Simulation summary

r2SCANh run on Ba3SiO (Imma) finished: calculated direct band gap = 0.546 eV
HSE run on Mg3Zn3Se5Te (P3m1) finished: volume = 25.8 Å³/atom
rVV10 run on Ti3S5Se (P3m1) finished: incompressibility = 46 GPa
optB88-vdW run on TaV2N3 (R32) finished: D(E) averaged from about 0.2 eV below to about 0.2 eV above EF = 0.118 states/eV per atom